Calculated properties

r²SCAN+SOC run on BaSr₈MgLa₂ (Imm2) finished: mean density of states in a window of roughly ±0.4 eV centred on E_F = 1.527 states/eV per atom
PBEsol run on B2 NiAl (Pm-3m), Ni-site Ti (Ti_Ni), on 1 of 16 sublattice sites finished: mean density of states in a window of roughly ±0.4 eV centred on E_F = 0.550 states/eV per atom, electron spin polarization in an energy window around E_F = -1.61 %, M_tot per cell = 1.3 μ_B, largest local magnetic moment (spin contribution) = 0.604 μ_B
HISS run on LiReO₃ (R3c), neutral Re on the Li site (Re_Li), 40-atom host supercell finished: mean density of states in a window of roughly ±0.4 eV centred on E_F = 0.296 states/eV per atom
SCAN+rVV10 run on YPd₇Si₂ (I4/mmm), neutral O interstitial defect (Oᵢ), 30-atom host supercell finished: mean density of states in a window of roughly ±0.4 eV centred on E_F = 0.273 states/eV per atom
r²SCAN run on Fr₂RuF₆ (P-3m1) (remark: doubtful: the run may have ended in a false, metastable or unconverged electronic or spin state) finished: mean density of states in a window of roughly ±0.4 eV centred on E_F = 0.343 states/eV per atom
PBEsol run on Zr2InC (R-3m) finished: mean density of states in a window of roughly ±0.4 eV centred on E_F = 0.365 states/eV per atom
HSE06 run on La₂Zn₄GaAl₃ (P-4m2) finished: mean density of states in a window of roughly ±0.4 eV centred on E_F = 0.245 states/eV per atom
r²SCAN+SOC run on Sn₇Ge₂Si₅ (R3m), Ge-site As (As_Ge) (next to 1 Si and 3 Sn), on 1 of 6 sublattice sites finished: mean density of states in a window of roughly ±0.4 eV centred on E_F = 0.186 states/eV per atom
rSCAN run on HfRu2FeC (P4/mmm), neutral Ru vacancy, 30-atom cell finished: mean density of states in a window of roughly ±0.4 eV centred on E_F = 0.456 states/eV per atom, electron spin polarization in an energy window around E_F = -6.87 %, M_tot per cell = 4.533 μ_B, largest local magnetic moment (spin contribution) = 1.513 μ_B
MS0 run on Sn₂Si₄C₃Ge₃ (P1) finished: mean density of states in a window of roughly ±0.4 eV centred on E_F = 0.174 states/eV per atom
r²SCAN run on RhPt6Au (P4/mmm), Zn substituting for Au, 1 in 4 finished: mean density of states in a window of roughly ±0.4 eV centred on E_F = 1.347 states/eV per atom
r²SCAN run on SrInB₂O₆ (R-3), neutral Sr vacancy (V_Sr), 40-atom host supercell (remark: doubtful: the average over energy may be far from the value at the Fermi level itself, and can even change the other way) finished: mean density of states in a window of roughly ±0.4 eV centred on E_F = 0.524 states/eV per atom
PBEsol run on Pd4CuIn (C2/m), neutral Cu vacancy, 36-atom cell finished: mean density of states in a window of roughly ±0.4 eV centred on E_F = 0.660 states/eV per atom
r²SCAN run on Ti₃C₂Si MAX phase, Ti-site Gd (Gd_Ti) (6-fold site), on 1 of 24 sublattice sites finished: mean density of states in a window of roughly ±0.4 eV centred on E_F = 0.301 states/eV per atom, electron spin polarization in an energy window around E_F = -0.57 %, M_tot per cell = 7.011 μ_B, largest local magnetic moment (spin contribution) = 6.882 μ_B
PBEsol run on IrRh₂Co₄ (C2/m), Rh-site Ni (Ni_Rh), on 1 of 10 sublattice sites finished: mean density of states in a window of roughly ±0.4 eV centred on E_F = 1.410 states/eV per atom, electron spin polarization in an energy window around E_F = -18.72 %, M_tot per cell = 35.94 μ_B, largest local magnetic moment (spin contribution) = 1.727 μ_B
HSE06 run on Nb₄AlC₂P (P-6m2), neutral C on the P site (C_P), 32-atom host supercell finished: mean density of states in a window of roughly ±0.4 eV centred on E_F = 0.312 states/eV per atom